| Compound | Symmetry | Case | Theory | Remark | Result |
|---|---|---|---|---|---|
| amorphous Ga-Zn oxide (Ga:Zn = 1:1) | - | O atom (bonded to 1 Ga and 2 Zn; 2.50 Å from the defect) at an O vacancy (charge 0; the missing O was bonded to 2 Ga and 1 Zn; nearest metals Ga at 1.2 Å, Ga at 1.6 Å, Zn at 2.1 Å, Zn at 2.8 Å and Ga at 3.2 Å) | r2SCAN meta-GGA | such values missed their lab check; a learned potential made the glass; the sign means little, as η is near 1 | nuclear quadrupole coupling constant C_Q of ¹⁷O 4.29 MHz; asymmetry parameter of the nuclear quadrupole interaction 0.92 |
| NbAl3 | I4/mmm | D022 structure, in shear on (001) along [010], other stresses relaxed | RPBE | the same calculation in r2SCAN missed its lab check; in r2SCAN an instability sets in before the peak | τ_ideal (true shear stress, first peak) 17.7 GPa |
| amorphous Ga2O3 | - | O atom (bonded to 3 Ga; 2.91 Å from the defect) at interstitial H (charge -1; as a hydroxyl; nearest metals Ga at 2.4 Å, Ga at 2.6 Å, Ga at 2.8 Å, Ga at 2.8 Å and Ga at 2.9 Å) | LAK on r²SCAN geometries | such values missed their lab check; a learned potential made the glass; metals trap two of the electrons | nuclear quadrupole coupling constant C_Q of ¹⁷O 5.79 MHz |
| Si-for-Se substitution in a freestanding 1T-phase SnSe2 monolayer | - | - | HSE06 hybrid DFT | the same atoms are lower as another defect; not checked against measurements | formation energy when neutral (from diamond-structure Si and solid Se) 2.43 eV |
| amorphous In-Zn oxide (In:Zn = 2:1) | - | metal with a share of the trapped electrons at an O vacancy holding one H (charge -1; with two electrons trapped on metals) | HSE06 on r²SCAN geometries | such values missed their lab check; a learned potential made the glass; most sites may ionize in a larger cell; some sites aren't minima in HSE06; some sites include a lasting rearrangement of the glass; most sites are probably less stable than at charge +1 | arithmetic mean of the unsigned ⁶⁷Zn quadrupole couplings C_Q (eQV_zz/h) at 5 such zinc sites 20.9 MHz; unsigned ⁶⁷Zn QCC (C_Q), min. over 5 Zn sites 10.3 MHz; largest absolute ⁶⁷Zn NQCC (C_Q) of 5 sites with Zn in that position 30.4 MHz; ⁶⁷Zn NQCC (C_Q) magnitude scatter (1σ, N = 5 Zn sites) 8.7 MHz |
| bare TiN (100) substrate | - | surface Ti atom (bonded to H and 5 N; level with the adsorbate-free surface's top heavy atom) beside reacted BuPO3H2 (split into C4H10O3P (on Ti) and H (on Ti)), coverage 0.56 per nm² | r²SCAN+rVV10 | other products may be lower | bond length d(Ti-H) 1.81 angstrom; Ti-N bond length (min) 2.10 angstrom; d_max(Ti–N) 2.15 angstrom |
| gas-phase reaction Mo(N(CH3)2)4 + Si(NH2)4 → Mo(NHSi(NH2)3)(N(CH3)2)3 + HN(CH3)2 | - | second reactant: a molecular model of an amino group; surface modeled: silicon nitride | transition-state theory with Eckart tunneling on PBE0-D3(BJ)//ωB97X-D3(BJ) | not checked against measurements; another of the model's groups binds in the highest saddle, which may lie too low | log₁₀[k∞(100 °C)/(cm³ molec⁻¹ s⁻¹)] -21.8; log₁₀[k∞(200 °C)/(cm³ molec⁻¹ s⁻¹)] -20.6; log₁₀[k∞(300 °C)/(cm³ molec⁻¹ s⁻¹)] -19.8; log₁₀[k∞(400 °C)/(cm³ molec⁻¹ s⁻¹)] -19.2 |
| rutile tin dioxide | P4_2/mnm, tetragonal | (Ga_Sn–N_O) defect complex, charge -1, spin 1/2, about C2v symmetry, nucleus: O with 3 Sn at 2.05 to 2.07 Å, 3.22 Å from the atom with the most spin, mean of 2 alike | r²SCAN on HSE06 geometries | in a test radical the isotropic part was over 25% off the all-electron value | a_iso(¹⁷O) 2.63 MHz; ¹⁷O anisotropic HFCC A_aniso (A∥ = A_iso + 2A_aniso) 0.32 MHz |
| anatase titanium dioxide | I4_1/amd, tetragonal | (Y_Ti–H_i) defect complex, charge +1, spin 1/2, about Cs symmetry, nucleus: O with 3 Ti at 1.92 to 2.00 Å, 2.67 Å from the atom with the most spin, mean of 2 alike | HSE06 hybrid DFT | a lower, rearranged state exists | ¹⁷O principal hyperfine coupling constant (smallest in magnitude) -3.39 MHz; ¹⁷O principal hyperfine coupling constant (middle by magnitude) -3.50 MHz; ¹⁷O principal hyperfine coupling constant (largest in magnitude) -22.3 MHz; core contribution to the ¹⁷O Fermi contact term 5.14 MHz |
| polar orthorhombic (Pca21) Hf0.5Zr0.5O2 with Mg on 6.25% of the cation sites and Ta on 12.5% of the cation sites | - | stress-free, one quasi-random Hf13Zr13Ta4Mg2O64 cell, lowest unconstrained path found for polarization reversal in 32 formula units | DFT-LDA | not checked against measurements | polarization reversal barrier 45.2 meV per formula unit |
| amorphous Ga-Zn-O with Ga:Zn = 1:2 | - | O atom (bonded to 1 Ga and 2 Zn; 3.15 Å from the defect) at an O vacancy with one H 3.9 Å away (charge -1; as H on metal; the missing O was bonded to 1 Ga and 3 Zn; the metals nearest to the vacant site are Zn at 1.5 Å, Zn at 1.6 Å, Zn at 1.8 Å, Zn at 2.0 Å and Zn at 3.3 Å) | HSE06 on r²SCAN geometries | such values missed their lab check; a learned potential made the glass; metals trap two of the electrons, and in HSE06 such forms are almost never as stable as charge +1; the sign means little, as η is near 1 | nuclear quadrupole coupling constant C_Q of ¹⁷O -4.43 MHz |
| reaction IrCp(CO)2* → IrCp(CO)* + CO* on Ir(211) precovered with 7.7 O per nm² | - | 1.82 nm² cell | optB88-vdW//rev-vdW-DF2 | the same calculation in rev-vdW-DF2 missed its lab check on clean surfaces' barriers; an adsorbed state may be short-lived | reaction barrier measured from the adsorbed reactant 0.11 eV |
| the aqueous cleavage of the Si-N bond of Si(OSiH3)2(NH2)-NHSiH3 (a cluster model of silicon oxynitride) by OH⁻ with N(CH3)4⁺ | - | 3 further explicit waters, etchant at 1 mol/L, its parts already together, associative path | ωB97M-V/C-PCM//B3LYP-D4 | this method missed its lab check | reactant-complex free energy at 25 °C, referenced to the free reactants 30.8 kJ/mol; free energy of the Si–O bond-forming transition state TS1 relative to the isolated reactants at 25 °C 45.6 kJ/mol; free energy of the adduct intermediate relative to the isolated reactants at 25 °C -1.8 kJ/mol; ΔG_TS2 (Si-N breaking + 2 H transfers, T = 25 °C, relative to the free reactants) 26.4 kJ/mol; relative free energy of the product complex (PC) at 25 °C, with the sum of the isolated reactants set to zero -41.0 kJ/mol |
| protonolysis reaction In(CH3)Cl2(g) + HCl(g) → InCl3(g) + CH4(g) | - | - | ωB97M-V//ωB97X-D3(BJ) | - | Eckart tunneling correction factor for the highest transition state at 100 °C 3; Eckart tunneling correction factor for the highest transition state at 200 °C 1.9; Eckart tunneling correction factor for the highest transition state at 300 °C 1.5; Eckart tunneling correction factor for the highest transition state at 400 °C 1.4 |
| amorphous Si28B6P4O75 (BPSG, 3 B : 2 P : 14 Si) | - | reaction Si-O + H2S → Si-SH + H-O of one molecule with one Si-O bond, at one 1.6 Å bond picked for a low product, with the attacked Si bonded to 4 O, and the leaving O to 1 B and 1 Si at an angle of 140° to the bond, with the molecule beside it, before it reacts | r²SCAN+rVV10 | the glass is a bond-switching model | leaving-group distance d(Si–O_lg) at the attacked Si 1.60 angstrom; distance from the molecule-derived S to the attacked Si site 4.25 angstrom; separation of the migrating hydrogen from the molecule-derived sulfur 1.34 angstrom; separation between the departing oxygen and the hydrogen being transferred 2.91 angstrom |
| the gas-phase ligand exchange MoO(CH3)3Cl + Al(CH3)3 → MoO(CH3)4 + Al(CH3)2Cl | - | - | ωB97X-D3(BJ) | - | activation entropy at 298 K and 1 bar relative to the separated reactants on the singlet surface -192.7 J/(mol K); zero-point vibrational energy contribution to the enthalpy of activation from separated reactants along the singlet path 7.7 kJ/mol |
| a-In-W-O (In:W = 5:1) containing an H_i defect | - | 165-atom sample no. 5 | HSE06 (relaxed in HSE06) + transition-state theory with r²SCAN prefactors | a learned potential made the glass; the activation energy is too high, to judge by measurements on In-Ga-Zn oxides | lg(D / cm² s⁻¹) at 100 °C, Fermi level at EC, with trapping at charge -1 -15.1; lg(D / cm² s⁻¹) at 200 °C, Fermi level at EC, with trapping at charge -1 -12.3; lg(D / cm² s⁻¹) at 300 °C, Fermi level at EC, with trapping at charge -1 -10.4; lg(D / cm² s⁻¹) at 400 °C, Fermi level at EC, with trapping at charge -1 -9.1 |
| m-zirconia | - | (Al_Zr–Vac_O) defect complex, charge 0, spin 1/2, on the O site with 3 Zr at a mean 2.09 Å, about C1 symmetry, nucleus: Zr with 6 O at 2.04 to 2.26 Å, with the most spin | r²SCAN on HSE06 geometries | not checked against measurements | quadrupolar coupling constant of ⁹¹Zr -51.3 MHz |
| amorphous In-Ga-Zn oxide (In:Ga:Zn = 1:2:1) | - | Zn atom (bonded to 4 O at 1.91 to 1.97 Å), defect-free, quenched sample 6 | r2SCAN meta-GGA | such values missed their lab check; a learned potential made the glass; the sign means little, as η is near 1 | ⁶⁷Zn NQCC (C_Q) 15.2 MHz; asymmetry parameter of the nuclear quadrupole interaction 0.95 |
| V_N carrying 2 extra H atoms near the Si3N4 interface with the polar faces of GaN | - | 5.1 Å into the amorphous Si3N4 from interface 1, the Ga face, (0001), of GaN against Si3N4 | HISS | one site in one model; includes a wider rearrangement of the stack; the passivant doesn't stay bonded at the defect; not checked against measurements | EB (positive = exothermic binding) from 2 atomic H, same charge +1 on both sides of the reaction 5.42 eV; binding energy vs. 2 free H atoms (bound if > 0), Fermi energy at the centre of the GaN gap 5.68 eV; Eb relative to 2 isolated H atoms (Eb > 0 if bound), EF at the conduction band minimum of GaN 3.74 eV |
| amorphous phase of In-Ga-Zn-O with 2:1:2 cation stoichiometry | - | O atom (bonded to 2 In, 1 Ga and 1 Zn; 3.79 Å from the defect) at an O vacancy (charge 0; the missing O was bonded to 1 In, 1 Ga and 1 Zn; nearest metals Ga at 1.7 Å, Zn at 1.8 Å, Zn at 2.6 Å, In at 2.9 Å and Ga at 3.7 Å) | LAK on r²SCAN geometries | such values missed their lab check; a learned potential made the glass | nuclear quadrupole coupling constant C_Q of ¹⁷O -2.85 MHz |
| carbon (C) | Fd-3m, cubic | (Mg_C–O_C) defect complex, charge 0, spin 1, about Cs symmetry, nucleus: C with 4 C at 1.53 to 1.55 Å, 2.32 Å from the atom with the most spin, mean of 2 alike | HSE06 hybrid DFT | the ground state is unsure | isotropic ¹³C hyperfine coupling constant 21.7 MHz; dipolar ¹³C hyperfine coupling constant T (A∥ = a_iso + 2T) 2.63 MHz; spin density integrated over the atom's Voronoi cell 0.043 electrons; integrated s spin density inside the atomic PAW sphere 0.006 electrons; PAW-sphere p spin population of the atom 0.024 electrons |
| amorphous In-Ga-O with In:Ga = 1:5 | - | O atom (of a hydroxyl; neighbours Ga at 1.92 Å (which has 5 O), In at 2.12 Å (5 O); H at 0.968 Å; 0.97 Å from the defect) at an O vacancy holding two H (charge +2; as one H on metal and a hydroxyl; the missing O was bonded to 3 Ga; nearest metals Ga at 1.9 Å, Ga at 1.9 Å, Ga at 3.1 Å, Ga at 3.8 Å and Ga at 3.9 Å) | LAK on r²SCAN geometries | such values missed their lab check; a learned potential made the glass; the sign means little, as η is near 1 | nuclear quadrupole coupling constant C_Q of ¹⁷O -6.11 MHz; asymmetry parameter of the nuclear quadrupole interaction 0.82 |
| AlN(11-20) (clean surface) | - | reaction AlCl3(g) → AlCl2* + Cl* (dissociative adsorption; AlCl2 goes to the N atom and Cl to the Al atom) at two bonded surface atoms (bare Al and bare N), 1.07 nm² cell | r²SCAN+rVV10 | - | d_Al–N (newly formed bond, final state) 2.00 angstrom; d_Cl–Al (newly formed bond, final state) 2.14 angstrom |
| interstitial O near the interface of orthorhombic HfO2(100) on amorphous SiO2 | - | 0.5 Å into the amorphous SiO2 from interface 1, bonded to 1 Hf + 1 O at charge +1, bonded to 1 Hf + 1 Si at charge -2 | HSE06 hybrid DFT | one site in one model; this method missed its lab check; includes rebonding | mass-weighted displacement ΔQ between charge states +1 and -2 11.7 amu^½ Å |
| the transition state of the gas-phase ligand exchange WO(CH3)3Cl + Al(CH3)3 → WO(CH3)4 + Al(CH3)2Cl | - | singlet path | ωB97X-D3(BJ) | - | length of the breaking W–Cl bond 2.38 angstrom; breaking-bond W-Cl MBO 0.94; length of the breaking Al–C bond 3.06 angstrom; breaking-bond Al-C MBO 0.08; distance between the W and C atoms of the bond being made 2.17 angstrom; Mayer bond order of the forming W-C bond 1.02 |
| Al(CH3)2Cl* → Al(CH3)Cl* + CH3* step on a mixed Al/Ni-terminated NiAl(110) slab carrying 8.5 co-adsorbed CO per nm² | - | 0.94 nm² cell | RPBE//rev-vdW-DF2 | the barrier may be too high, as the path starts above the reactants' lowest state; the reactant is unbound in this method, so this means little | reaction barrier measured from the adsorbed reactant 0.97 eV |
| hydroxylated wurtzite ZnO(10-10) (OH_t 3.0 nm⁻², OH_br 3.0 nm⁻², H2O 3.0 nm⁻²) | - | Zr atom (in Cl3Zr; bonded to 3 Cl, and to 3 O of the surface) of the adsorbed product of the step O-H* + ZrCl4 → O-ZrCl3* + HCl, coverage 0.75 per nm² | r²SCAN ΔSCF on r²SCAN+rVV10 geometries | not checked against measurements; the product may have lower forms; less sure, as electrons probably drifted into a level that the hole pulls down; less sure for a transition metal in a compound | zirconium 3d5/2 core-electron binding energy shift (ΔCEBE) from Zr bonded to 4 Cl in gaseous ZrCl4 -2.47 eV; Zr 3d5/2 core-level shift minus its initial-state part, relative to Zr bonded to 4 Cl in gas-phase ZrCl4 -1.17 eV |
| gas-phase ligand exchange Cu(hfac)(cod) + BH3 → CuH(cod) + BH2OC(CF3)(CHC(CF3)(O)) | - | cod: 1,5-cyclooctadiene, hfac: hexafluoroacetylacetonate | r²SCAN-D4//ωB97X-D3(BJ) | not checked against measurements | molar reaction enthalpy ΔrH at T = 298 K 38.1 kJ/mol |
| triply charged cation [Cu(NH3)3(H2O)3]³⁺ in water | - | octahedral, singlet | ωB97M-V/SMD//B3LYP-D4 with 12 explicit outer waters | - | net IAO charge on the outer-sphere waters 0.69 e |
| SiH3CH3(ads) → SiH2CH3(ads) + H(ads) on TiSi2(111) (C54 phase, Si termination, Cl precoverage 10.3 nm⁻²) | - | 1.36 nm² cell | RPBE//rev-vdW-DF2 | the surface itself rearranges; the layer rearranges into a lower form than its reference; the layer has a lower arrangement that the search missed; the barrier may be too high, as the path starts above the reactants' lowest state; counts from the reactant's rearranged layer; the top may be too high, as its layer is in a higher form than the reactant's; may include a further rebuilding of the surface; the reactant is unbound in this method, so this means little | reaction barrier measured from the adsorbed reactant 2.26 eV |
| Q³ α-cristobalite SiO2(101) surface (4.9 SiOH nm⁻²) | - | band of the O-H stretch of hydrogen-bonded OH bonded to Hf and Si (one mode per cell) at the reacting site before the step O-HfI3* + NH3 → O-HfI2(NH2)* + HI (earlier: HfI4 binds at O-H and loses I as HI), 1.6 nm² cell | rev-vdW-DF2 | such values missed their lab check in r2SCAN+rVV10 | wave number (harmonic) 3341 cm⁻¹ |